Simulation summary

Crystal	System	Theory	Remark	Al 2p3/2 CLS relative to the substrate component [eV]	Initial-state component of the Al 2p3/2 binding energy shift with respect to the substrate line [eV]	Screening component of the substrate-referenced aluminum 2p3/2 binding-energy shift [eV]
bare α-Al2O3(0001)	surface Al atom (bonded to 5 O; 1.6 Å below the adsorbate-free surface's top heavy atom) beside reacted NbCl5 (split into Cl4Nb (on Al and O) and Cl (on Al)), coverage 0.73 per nm²	r²SCAN ΔSCF on r²SCAN+rVV10 geometries	its lab check passed, but had no case like this; other products may be lower	0.65	0.65	0.00